First-principles data

Gd2S3-type scandium sesquioxide, ion: O, by: vacancy, directions: 1 | a learned potential (on structures that it relaxed and DFT didn't) | activation energy for oxygen migration by the vacancy mechanism along the most favourable path, from a machine-learned interatomic potential: 0.46 eV